Calculated properties

- caesium lead bromide (space group Pm-3m, #221), at the lattice parameters of CsPbI3: PBEsol Poisson's ratio (Hill average) 0.199, longitudinal speed of sound in a polycrystal 1.960 km/s, transverse speed of sound in a polycrystal 1.202 km/s, elastic Debye temperature 108.0 K
- Tl3AsS3 (space group R3m, #160), +2.25% [0001]/[11-20] shear strain: GW (G0W0 from PBE) computed smallest direct gap 1.284 eV
- Pb2HfSnO6 (space group I4mm, #107), under 4 GPa pressure: mBJ mean electron mass 0.37 m_e
- Ca3Cu2O4Cl2 (space group I4/mmm, #139), (001) in-plane biaxial strain of +0.5%: PBE (remark: doubtful) density of states within about 0.4 eV of the Fermi level 0.151 states/eV per atom
- stannic sulfide, sheet: rev-vdW-DF2 ionization energy 7.1 eV
- YReOs2Si2 (space group Cmmm, #65), under 3 GPa pressure: PBE volume 16 Å³/atom
- Y2Li2MgSn (space group P-6m2, #187): PBE elastic Debye temperature 296.4 K
- NaAlTe2 (space group I4/mcm), +4.5% uniaxial strain along [100]: PBEsol computed smallest direct gap 1.290 eV
- scheelite hafnium germanate, uniaxial strain ε = -1% along [100]: RPBE computed smallest direct gap 4.208 eV
- In2GaP3 (space group Imm2, #44), +6.75% [010]/[001] shear strain: r2SCAN energy relative to the unstrained cell 17.91 meV/atom, shear stress 3.566 GPa
- ZrNbTi2Si4 (space group Pmmm, #47): r2SCAN density of states within about 0.2 eV of the Fermi level 0.497 states/eV per atom
- MoSeTe (space group P-6m2, #187), (0001) in-plane biaxial strain of +2%: LDA lowest optical phonon at the zone centre (negative if imaginary) 30.80 cm⁻¹
- molybdenum(IV) selenide, sheet, biaxial strain ε∥ = +0.75%: LDA mean electron mass 0.47 m_e
- WC-type vanadium(IV) carbide, (0001) in-plane biaxial strain of +1%: PBEsol net moment 0.3 μB/atom
- rock-salt CsCl (space group Fm-3m): PBEsol density 3.402 g/cm³, mean distance to the nearest neighbour 3.451 Å, lattice constant a 6.902 Å, mean distance from the Cl site to its 6 nearest neighbours 3.451 Å; vs measured: density 3.23 g/cm³ (halite type, high-temperature phase), a = 6.94 Å (β, NaCl type)
- BaPbZr2O6 (space group Cm, #8): PBEsol lowest optical phonon at the zone centre (negative if imaginary) -28.80 cm⁻¹